PBEsol predicts that the (11-20) surface of RbGeSbBr6 in P312 (10.8 Å film) has an average nearest-neighbour interatomic distance of 2.740 Å, a geometric slab thickness excluding atomic radii of 9.815 Å and a shortest interatomic distance d_min of 2.468 Å.
r2SCAN predicts that Ra2YMoO6 (110) in Fm-3m, No. 225 (11.9 Å film) has an average nearest-neighbour interatomic distance of 2.162 Å, a geometric slab thickness excluding atomic radii of 11.38 Å and a shortest interatomic distance d_min of 1.780 Å.
r2SCAN gives Hf2Ti2N3 (001) in C2/m, No. 12 (10.1 Å film) an average nearest-neighbour interatomic distance of 2.078 Å, a geometric slab thickness excluding atomic radii of 8.490 Å and a shortest interatomic distance d_min of 1.953 Å.
HSE06+D3 gives a two-dimensional (2D) nanosheet of Hf2SnSe6 in P-31m, No. 162 (2 layers) an average nearest-neighbour interatomic distance of 2.674 Å, a thickness d from the bottommost to the topmost atom of 9.577 Å and a mean layer spacing of 6.445 Å.
r2SCAN predicts that a (100)-oriented surface of trititanium aluminide (Ti3Al) in I4/mmm, No. 139 (3.9 Å film) has an average nearest-neighbour interatomic distance of 2.660 Å, a geometric slab thickness excluding atomic radii of 1.851 Å and a shortest interatomic distance d_min of 2.645 Å.
HSE06 predicts that the (110) surface of Ba2CaSeO6 in Fm-3m (5.8 Å film) has an average nearest-neighbour interatomic distance of 2.004 Å, a geometric slab thickness excluding atomic radii of 4.902 Å and a shortest interatomic distance d_min of 1.710 Å.
r2SCAN gives MnCo3B2 (110) in Fmm2, No. 42 (7.2 Å film) an average nearest-neighbour interatomic distance of 2.030 Å, a geometric slab thickness excluding atomic radii of 6.346 Å and a shortest interatomic distance d_min of 1.904 Å.
r2SCAN gives TaCuGe (001) in Pnma, No. 62 (7.4 Å film) an average nearest-neighbour interatomic distance of 2.506 Å, a geometric slab thickness excluding atomic radii of 6.256 Å and a shortest interatomic distance d_min of 2.410 Å.
HSE06 predicts that BaSr3S4 (110) in P4/mmm, No. 123 (12.2 Å film) has an average nearest-neighbour interatomic distance of 2.995 Å, a geometric slab thickness excluding atomic radii of 9.511 Å and a shortest interatomic distance d_min of 2.942 Å.
PBEsol gives Ba2AuCu (010) in Amm2, No. 38 (6.8 Å film) an average nearest-neighbour interatomic distance of 2.957 Å, a geometric slab thickness excluding atomic radii of 4.336 Å and a shortest interatomic distance d_min of 2.637 Å.
PBEsol gives CeNiSb2 (100) in P4/nmm, No. 129 (13.0 Å film) an average nearest-neighbour interatomic distance of 2.705 Å, a geometric slab thickness excluding atomic radii of 11.45 Å and a shortest interatomic distance d_min of 2.478 Å.
PBEsol predicts that a (110) film of GdAl (about 8 Å thick, with In for the outermost Al) has an average nearest-neighbour interatomic distance of 3.106 Å, a thickness d from the bottommost to the topmost atom of 5.514 Å and a first-neighbor distance from a substitutional site to the film's host atoms of 3.108 Å.
PBEsol predicts that a film, in (110) orientation, of Ta2NbRu2Cu (about 8 Å thick, with Ni for the outermost Ru) has an average nearest-neighbour interatomic distance of 2.503 Å, a thickness d from the bottommost to the topmost atom of 6.632 Å and a first-neighbor distance from a substitutional site to the film's host atoms of 2.386 Å.
PBEsol gives a (001)-oriented surface of chromium tetraphosphide (CrP4) in C2/c, No. 15 (7.9 Å film) (remark: doubtful) an average nearest-neighbour interatomic distance of 2.204 Å, a geometric slab thickness excluding atomic radii of 6.338 Å and a shortest interatomic distance d_min of 2.181 Å.
HSE06 gives the (110) surface of PbCO2Cl in C2/m (4.1 Å film) an average nearest-neighbour interatomic distance of 1.759 Å, a geometric slab thickness excluding atomic radii of 2.491 Å and a shortest interatomic distance d_min of 1.245 Å.
r2SCAN gives the (100) surface of Rh4CoNi5 in C2/m (6.4 Å film) an average nearest-neighbour interatomic distance of 2.450 Å, a geometric slab thickness excluding atomic radii of 4.966 Å and a shortest interatomic distance d_min of 2.380 Å.
r2SCAN predicts that Y5AuSe4 (100) in I4/m, No. 87 (13.6 Å film) has an average nearest-neighbour interatomic distance of 2.819 Å, a geometric slab thickness excluding atomic radii of 13.04 Å and a shortest interatomic distance d_min of 2.725 Å.
r2SCAN+D3(BJ) predicts that a two-dimensional (2D) nanosheet of Sb4S3Se3 in Pmc2_1, No. 26 (1 layer) has an average nearest-neighbour interatomic distance of 2.541 Å, a thickness d from the bottommost to the topmost atom of 7.026 Å, a cell length a of 3.864 Å and a lattice parameter b of 9.457 Å.
r2SCAN gives MnRhSb (110) in F-43m, No. 216 (10.6 Å film) an average nearest-neighbour interatomic distance of 2.585 Å, a geometric slab thickness excluding atomic radii of 8.703 Å and a shortest interatomic distance d_min of 2.526 Å.
r2SCAN predicts that SrCu4Ga4 (100) in I4/m, No. 87 (8.3 Å film) has an average nearest-neighbour interatomic distance of 2.477 Å, a geometric slab thickness excluding atomic radii of 7.470 Å and a shortest interatomic distance d_min of 2.370 Å.
HSE06 predicts that a (100)-oriented surface of potassium orthovanadate (K3VO4) in I-42m, No. 121 (11.1 Å film) has an average nearest-neighbour interatomic distance of 2.068 Å, a geometric slab thickness excluding atomic radii of 9.287 Å and a shortest interatomic distance d_min of 1.699 Å.
rev-vdW-DF2 gives a two-dimensional (2D) nanosheet of FeCoPBr in Pmm2, No. 25 (1 layer) an average nearest-neighbour interatomic distance of 2.201 Å, a thickness d from the bottommost to the topmost atom of 2.681 Å, a cell length a of 3.566 Å and a lattice parameter b of 3.704 Å.
r2SCAN predicts that MgHf4N5 (001) in I4/m, No. 87 (8.9 Å film) has an average nearest-neighbour interatomic distance of 2.160 Å, a geometric slab thickness excluding atomic radii of 6.811 Å and a shortest interatomic distance d_min of 2.062 Å.
HSE06 predicts that the (010) surface of KAsF6 in C2/m (7.7 Å film) has an average nearest-neighbour interatomic distance of 1.848 Å, a geometric slab thickness excluding atomic radii of 6.752 Å and a shortest interatomic distance d_min of 1.712 Å.